DFT results

According to optB86b-vdW on r²SCAN geometries, germanium substituting for tantalum in TaN (P-6m2) (remark: not checked against measurements) has a Ge impurity formation energy, referenced to bulk Ge and bulk Ta of 4.40 eV.
At the RPBE on r²SCAN geometries level, yttrium substituting for silicon in CoSi2 (Fm-3m) (remark: not checked against measurements) shows an Y impurity formation energy, referenced to bulk Y and bulk Si of 1.87 eV.